Calculated properties

HSE06 gives the (11-20) surface of Au1 Ga1 Zr1 [P63mc] (4.4 Å film) (remark: doubtful: it includes the strain energy of another functional's geometry) a surface energy of 1.6 J/m2.